Simulation summary

Pt2Co5Cu (Cmmm) was studied in HSE06 hybrid DFT (remark: doubtful: it relaxed to a cell whose proportions differ from the given one's by over 8%), where its DOS near E_F (about ±0.4 eV) equals 0.248 states/eV per atom, its spin polarization around the Fermi energy equals -16.05 % and its maximum local spin moment equals 2.369 μ_B.